Simulation summary

HSE06 gives PtGeS [Pca21] a calculated smallest direct gap of 1.973 eV and a hole mass (harmonic mean over directions) of 0.355 m_e.

HSE06 predicts that Cd6Mg2S5Se3 [P3m1] (same cell size and shape as Mg2Zn6S5Se3) has a calculated smallest direct gap of 2.176 eV.

HSE06 predicts that AgBC4N4 [P-43m] has a calculated smallest direct gap of 6.165 eV and a median energy of the optical transitions of 10.47 eV.

HSE06 predicts that Al5Ga3PAs7 [R3m] has a calculated smallest direct gap of 2.088 eV.

HSE06 gives a sheet of Hf3TiS8 (on the lattice of Hf3TiSe8) a calculated smallest direct gap of 1.830 eV.

evGW@r²SCAN predicts that HgI [I4/mmm] (P = 1 GPa) has a calculated smallest direct gap of 3.176 eV.

HSE06+D3(BJ) gives GeAsSe [Pnna] (+2.25% biaxial strain in (001), no Poisson relaxation) a calculated smallest direct gap of 2.278 eV.

HSE06+D3 gives C4H12F4O2Se2Sn2 [P-1] (under uniaxial strain of -1.2% in the [100] direction) a calculated smallest direct gap of 5.111 eV.

r²SCAN+D3(BJ) predicts that Sn2ZrS2Se4 [Cm] (P = 4 GPa) has a calculated smallest direct gap of 0.822 eV.

r2SCAN gives wurtzite BeO (applied [11-20]–[1-100] shear of +3.6%) a calculated smallest direct gap of 8.447 eV. In the lab, unstrained BeO (P63mc) shows a band gap of 10.5 eV.

N12-SX predicts that ordered Cs0.5Na0.5Br [P4/nmm] (under biaxial strain of +0.75% in the (001) plane) has a calculated smallest direct gap of 5.162 eV.

PBEsol gives Al2GaIn3Sb5P [Cm] a calculated smallest direct gap of 0.238 eV.

GW (G0W0@PBEsol) gives Bi4Ge3O12 [I4/mmm] a calculated smallest direct gap of 3.332 eV. When Bi4Ge3O12 (eulytite, I-43d) is measured, the band gap is 4.1 eV (298 K, approximate).

HSE06 gives InAgOS [P21/c] a calculated smallest direct gap of 1.176 eV and a median energy of the optical transitions of 5.679 eV.

PBEsol gives Zn3MgCdO5 [P1] a calculated smallest direct gap of 0.746 eV.

B3LYP predicts that PtSnTiSe6 [P312] (P = 4 GPa) has a calculated smallest direct gap of 0.768 eV.

r²SCANh predicts that Cd3PbSe3Te [Pmm2] has a calculated smallest direct gap of 2.460 eV.

evGW0@r²SCAN gives Mg3CdBeSeTe4 [Cm] a calculated smallest direct gap of 2.817 eV.

evGW0@r²SCAN predicts that Al3GaBP5 [R3m] (under biaxial strain of +1% in the (10-10) plane) has a calculated smallest direct gap of 2.008 eV.

HSE06+D3 gives B2S2O9 [C2] (+1.5% biaxial strain in (001), no Poisson relaxation) a calculated smallest direct gap of 9.385 eV, a hole mass (harmonic mean over directions) of 2.741 m_e, an energy relative to the unstrained cell of 2.074 meV/atom and a mean in-plane stress, positive in tension of 2.637 GPa.

TASK predicts that InHgCsCl6 [P312] has a calculated smallest direct gap of 4.020 eV.

LDA predicts that Zn4CdMgSe6 [P3m1] has a calculated smallest direct gap of 0.677 eV.

PBEsol predicts that Zn3SeTe2 [C222] (under biaxial strain of -1.5% in the (001) plane) has a calculated smallest direct gap of 0.593 eV.

GW (G0W0@PBE) gives ZrAl2PbO6 [R32] a calculated smallest direct gap of 4.516 eV.